Computed values

compound & method & remark & result \\
\hline
F-43m GaP(110) on P-4m2 AlGaAs2(112) [zincblende (110)], fit 2 & HSE06 hybrid DFT & not checked against measurements & valence band offset of GaP with respect to AlGaAs$_2$ -0.33 eV; conduction band offset of GaP with respect to AlGaAs$_2$ 0.12 eV \\
Si(100) with a MgGa$_2$ overlayer & r2SCAN with HSE06 band edges & this method failed its lab check & Schottky barrier height for electrons 0.51 eV; Schottky barrier height for holes 0.61 eV \\
ZnO(0001) with a ScCu overlayer & r2SCAN meta-GGA & - & interface energy -5.95 J/m2 \\
6H-SiC(0001) with a LaRu$_2$ overlayer & r2SCAN with HSE06 band edges & this method failed its lab check & Schottky barrier height for electrons 1.14 eV; Schottky barrier height for holes 1.76 eV \\